Computed values

RPBE gives indium solute at the Σ5 (210)[001] coincidence-site-lattice symmetric tilt boundary in bcc molybdenum (1 solute atom per 0.89 nm²) (remark: the same calculation in r2SCAN missed its lab check) a lowest segregation energy, referenced to a substitutional site in bulk Mo (negative values favour segregation) of -1.07 eV.